[AuCl(H2O)] species in an aqueous medium, linear singlet complex; B3LYP-D4/C-PCM with 12 explicit outer waters; average Au–Cl bond length: 2.293 Å; average Au–OH₂ bond length: 2.075 Å; number of H-bonds donated by the solute to the outer waters: 2; number of HOH···solute hydrogen bonds from the outer waters: 2
[AuCl3(OH)]⁻ anion in water, S = 0 state in square-planar geometry; B3LYP-D4/C-PCM with 12 explicit outer waters; average Au–Cl bond length: 2.333 Å; mean gold–oxygen distance for coordinated OH⁻: 1.997 Å; number of H-bonds donated by the solute to the outer waters: 1; number of HOH···solute hydrogen bonds from the outer waters: 5